First-principles data

one molecule of H2S on freestanding holey graphene with one carbon hexagon removed and the 6 C atoms bordering the hole exchanged for N by RPBE-D3(0) on r2SCAN+rVV10 geometries (remark: r2SCAN+rVV10 missed its lab check on the few such cases measured; the molecule can also react with the sheet) → adsorption energy (in its physisorption well on the way in, negative if bound) -0.440 eV, adsorption energy (in its physisorption well on the way out, negative if bound) -0.370 eV
In-Ga-Zn oxide (amorphous, 5:1:6 metal atomic ratio), In atom (neighbours O at 2.07, 2.09, 2.13, 2.21 and 2.39 Å; nearest metal In at 3.27 Å; 2.24 Å from the defect) at an O vacancy (charge +1; the missing O was bonded to 4 In; nearest metals In at 1.7 Å, In at 2.2 Å, In at 2.3 Å, In at 2.4 Å and Zn at 3.7 Å) by LAK on r2SCAN geometries (remark: not checked against measurements; a learned potential made the glass; it may ionize in a larger cell; the isotropic part lacks core polarization; this form is never the stable one in HSE06) → isotropic ¹¹⁵In hyperfine coupling 337 MHz, principal ¹¹⁵In hyperfine value (smallest in size) 329 MHz, principal ¹¹⁵In hyperfine value (middle in size) 331 MHz, principal ¹¹⁵In hyperfine value (largest in size) 350 MHz
dititanium nitride [P42/mnm, no. 136], point defect Ge_Ti by RPBE on r2SCAN geometries (remark: not checked against measurements) → solution energy (against bulk Ge and bulk Ti) 3.45 eV
capacitor at V = 0 (film: wurtzite Ga0.67Sc0.33N (0001), both electrodes: TiN (111) with Ti termination), 8 cation planes thick, ordered alloy with zigzag chains of the rarer cation, rock-salt TiN strained to fit the film, single domain by r2SCAN+rVV10 (remark: this method missed its lab check; an interface reacted; includes any change in the interface's bonding) → change in the electron barrier on polarization switching (pointing away from the electrode minus toward it) 0.73 eV, change in the electron barrier on polarization switching (pointing away from the electrode minus toward it, scaled to a thick film) 0.75 eV, effective screening length 0.029 Å
reaction Mo(N(CH3)2)2* → Mo(CH3NCH2)(N(CH3)2)* + H* on Mo(110) by harmonic transition-state theory on optB88-vdW//rev-vdW-DF2 (remark: the same calculation in rev-vdW-DF2 missed its lab check on barriers) → log10 of the forward rate constant in s⁻¹ (200 °C) 4.1, log10 of the forward rate constant in s⁻¹ (300 °C) 5.6, log10 of the forward rate constant in s⁻¹ (400 °C) 6.6, log10 of the backward rate constant in s⁻¹ (300 °C, per site at unit coverages) -0.9
wurtzite aluminum nitride [P63mc, no. 186], point defect Fe_Al, charge +1, 4 unpaired electrons by r2SCAN → displacement of Fe from the lattice site 0.03 Å
gas-phase ligand exchange Ir(C2H4)2Cp + AlH3 → IrH(C2H4)2 + AlH2Cp by r2SCAN-D4//ωB97X-D3(BJ) (remark: not checked against measurements; one step's saddle wasn't found in DFT) → transition-state enthalpy at 298 K (relative to the separated reactants, singlet path, step 1 of 2) 17.9 kJ/mol
AlN in the wurtzite structure with 12.5% Mg and 12.5% Zr cation substitution and with doped and dopant-free cation planes alternating along c, stress-free, Al36Mg6Zr6N48 cell by r2SCAN → static permittivity perpendicular to c (at fixed strain) 9.19, static permittivity along c (at fixed strain) 10.93
ruthenium aluminide [Pm-3m, no. 221], point defect N_i, most stable site, N next to 2 Al and 4 Ru, N taken from NH3 with release of H2 by PBEsol on rescaled r2SCAN geometries (remark: not checked against measurements) → solution energy (without zero-point energy) 1.62 eV, solution energy (with zero-point energy from r2SCAN) 1.22 eV
Co(CO)3(NO) adsorbate on a clean TiSi2(001) substrate (C54 phase), coverage 0.64 per nm², intact by r2SCAN+rVV10 (remark: partly dissociated, with a bond stretched by over 18%; the thin slab distorts; the surface is metastable, as it has a lower form; at best metastable, as a reacted form is lower in r2SCAN+rVV10) → deformation energy of the surface 0.68 eV, deformation energy of the adsorbate 5.11 eV, interaction energy of the deformed adsorbate and surface -10.09 eV, nonlocal dispersion term of the adsorption energy -0.60 eV
TiN(100) (clean surface), C atom (bonded to 3 H and Si; one of 3 alike) of intact adsorbed SiMe3(OMe), coverage 0.86 per nm² by r2SCAN ΔSCF on r2SCAN+rVV10 geometries (remark: not checked against measurements) → initial-state part of the C 1s shift (relative to C bonded to 3 H and Si in gaseous SiMe3(OMe), after adding the adsorbate-free surface's work function) 0.76 eV
[NbOF2(OH)3]²⁻(aq), octahedral, singlet by B3LYP-D4/C-PCM with no outer waters → shortest bond length from Nb to F 2.025 Å, longest bond length from Nb to F 2.132 Å, bond length from Nb to oxo 1.768 Å, shortest bond length from Nb to hydroxide 2.018 Å, longest bond length from Nb to hydroxide 2.025 Å
In-Ga-Zn oxide (amorphous, 5:1:3 metal atomic ratio), Ga atom (bonded to 4 O; 2.40 Å from the defect) at interstitial H (charge -1; as a hydroxyl; nearest metals Ga at 2.4 Å, Ga at 2.6 Å, Zn at 2.6 Å, In at 2.7 Å and In at 2.8 Å) by r2SCAN (remark: such values missed their lab check; a learned potential made the glass; it may ionize in a larger cell; metals trap two of the electrons, and in HSE06 such forms are almost never as stable as charge +1; includes a lasting rearrangement of the glass) → quadrupole coupling C_Q of ⁷¹Ga 9.3 MHz, field-gradient asymmetry η 0.53
α-cristobalite SiO2(101) with 4.9 ≡Si-OH per nm² (one OH per surface Si bearing it), etch step (*NH)2(*O)SiF + H(g) → (*NH)(*O)SiHF + *NH• (H• breaking the Si-N back bond, from the Si side; NH in place of two of the site's O neighbours), 1.63 nm² cell by rev-vdW-DF2//r2SCAN+rVV10 (remark: not checked against measurements; the product is barely a minimum) → reaction energy (from the separated reactants to the product) 1.08 eV
CO2 adsorbed on Rh(211) precovered with 15.0 O per nm², 1.07 nm² cell by optB88-vdW//rev-vdW-DF2 (remark: the same calculation in rev-vdW-DF2 missed its lab check on clean surfaces; the surface itself rearranges; the search may have missed a lower arrangement of the layer; it binds differently on the clean surface) → change in adsorption energy from the clean surface (positive if weaker) 0.29 eV
interstitial H in amorphous In-Ga-Zn-O with an In:Ga:Zn atomic ratio of 2:3:1, charge -1, as a hydroxyl whose O is bonded to Ga at 2.00 Å, In at 2.14 Å, with the next O 1.5 Å from H by r2SCAN (remark: a learned potential made the glass; this method's wavenumbers just missed their lab check) → harmonic O-H stretch wavenumber 2605 cm-1, O-H bond length 1.022 Å, Bader charge of H 0.62 e
reaction RuCl2(CO)3(g) + 1/2 N2H4(g) → Ru(s) + 3 CO(g) + 1/2 N2(g) + 2 HCl(g) by ωB97M(2) with measured sublimation enthalpies (remark: the same calculation in ωB97M-V missed its lab check) → reaction enthalpy at 298 K 0.82 eV
m-hafnium oxide, point defect Na_Hf, net spin 3 μB at charge +2 and 2 μB at charge +1 by HISS (remark: the spin is unsure; the same atoms are lower as another defect; such values missed their lab check) → vertical emission energy if radiative (electron capture at charge +2) 4.21 eV
In-Ga-Zn oxide (amorphous, 2:1:2 metal atomic ratio), In atom (neighbours O at 2.10, 2.12, 2.13, 2.14 and 2.18 Å; nearest metal Zn at 2.97 Å; 2.17 Å from the defect) at an O vacancy (charge +2; the missing O was bonded to 3 In; nearest metals In at 2.2 Å, In at 2.9 Å, In at 3.0 Å, Zn at 3.1 Å and Ga at 3.6 Å) by r2SCAN (remark: not checked against measurements; a learned potential made the glass; without the cell's charged background, about 0.2 eV higher per unit of positive charge; with the core hole its sign may differ) → initial-state In 1s binding-energy shift (relative to its element's mean in the defect-free film) 0.43 eV, initial-state In 1s binding-energy shift (relative to the same atom without the defect) 0.66 eV
GaN(10-10) (clean surface), F atom (bonded to Ga of the surface) of reacted HF (split into F (on Ga) and H (on N)), coverage 1.01 per nm² by HSE06 ΔSCF on r2SCAN+rVV10 geometries (remark: its lab check passed, but had no case like this; other products may be lower) → core-level F 1s binding energy (from the vacuum level of the adsorbate-free surface, calibrated to one measured line) 688.57 eV
clean Pt(111), one impact of a neutral 4 eV Xe atom, incident at 45° from the normal, on a line that passes 1.61 Å from Pt at the top and 1.20 Å from Pt at the top, slab at 0 K, at the moment of the greatest force on the projectile by r2SCAN molecular dynamics (remark: one trajectory, not a mean) → force on the projectile 4.8 eV/Å, distance from the projectile to the nearest Pt atom 2.38 Å, depth of the projectile (below the host's highest atom, negative above it) -2.17 Å, kinetic energy of the projectile 2.62 eV
clean W(110), bis(tert-butylimido)bis(dimethylamido)molybdenum adsorbed on a full inhibitor layer of pyridine (bound by pyridine → C5H4N* + ½ H2; 4.7 per nm²), less one molecule per cell,, 1.48 nm² cell, gas at 10 Pa by transition-state theory on optB88-vdW//r2SCAN+rVV10 (remark: not checked against measurements; with estimated vibrations) → log10 of the equilibrium fractional coverage by the intact molecule, ignoring reactions (250 °C) -4.7
Si2H3⁻ formation by electron attachment to gas-phase Si2H4 with loss of a neutral hydrogen atom, parent molecule: disilene by PBE0-D3(BJ)//ωB97X-D3(BJ) (remark: not checked against measurements) → thermochemical threshold energy at 0 K 1.12 eV
Pca2_1 HfO2:Si with 3.12% Si on the cation sublattice and 3.12% uncompensated O vacancies on the O sublattice, stress-free, one quasi-random Hf31SiO62 cell, uniform polarization reversal with oxygen crossing the cation planes, through Pbcm by LDA (remark: the same calculation in r2SCAN+rVV10 missed its lab check; real films switch at far lower fields) → intrinsic coercive field from the path's steepest slope (forward) 17.7 MV/cm, intrinsic coercive field from the path's steepest slope (backward) 17.9 MV/cm
CH2CCH(ads) → CHCCH(ads) + H(ads) on Si-terminated IrSi(011) (axes b < a < c) by r2SCAN+rVV10//rev-vdW-DF2 (remark: the same calculation in rev-vdW-DF2 missed its lab check) → activation barrier from the adsorbed reactant 1.45 eV
one added water molecule (whole or as two hydroxyls) in amorphous InGaZnO4 of low density (4.75 g/cm³), mean over sites beside voids, Fermi level at the conduction band minimum, against water vapour by r2SCAN (remark: a learned potential made the glass; not checked against measurements, and a related check on crystals missed; without dispersion) → formation energy (charge 0, as two hydroxyls) -1.62 eV, formation energy (charge 0, as a whole molecule) -1.17 eV
gas-phase ion-pair formation e⁻ + ZnCl2(py) → ZnCl2⁻ + pyridine⁺ + e⁻, py: pyridine by r2SCAN-D4//ωB97X-D3(BJ) (remark: not checked against measurements) → thermochemical threshold energy at 0 K 8.75 eV
F atom transfer from adsorbed SiF2N(CH3)2 to the Si-terminated CoSi2(111) surface, leaving SiFN(CH3)2* by harmonic transition-state theory on optB88-vdW//rev-vdW-DF2 (remark: the same calculation in rev-vdW-DF2 missed its lab check on barriers) → log10 of the forward rate constant in s⁻¹ (200 °C) 3.3, log10 of the forward rate constant in s⁻¹ (300 °C) 5.0, log10 of the forward rate constant in s⁻¹ (400 °C) 6.2, log10 of the backward rate constant in s⁻¹ (300 °C, per site at unit coverages) 11.4
ruthenium monosilicide [Pm-3m, no. 221], (110) face by r2SCAN+rVV10//rev-vdW-DF2 (remark: not checked against measurements) → work function 5.0 eV
RuCp2 adsorbed on amorphous Si3N4 with 4.3 NH2 and 4.3 NH per nm², coverage 0.86 per nm², intact by RPBE-D3//r2SCAN+rVV10 (remark: not checked against measurements; one small patch, and a learned potential made the glass; the surface is metastable, as it has a lower form) → adsorption energy (negative if bound) -0.80 eV
Co–Mo pair (neutral atoms, isolated), lowest electronic state found, relative to the separate atoms by scalar-relativistic LDA (remark: not checked against measurements) → interaction energy (1.2 Å apart) 30.63 eV, interaction energy (1.3 Å apart) 15.61 eV, interaction energy (1.4 Å apart) 6.750 eV, interaction energy (1.5 Å apart) 1.670 eV, interaction energy (1.6 Å apart) -1.162 eV, interaction energy (1.8 Å apart) -3.361 eV
[Fe(NH3)3(H2O)3]²⁺ dissolved in water, octahedral, quintet by ωB97M-V/SMD//B3LYP-D4 with no outer waters → HOMO energy -8.558 eV, LUMO energy (may be a diffuse state) 0.477 eV, continuum solvation energy -827.7 kJ/mol, dipole moment (about the center of mass) 1.91 D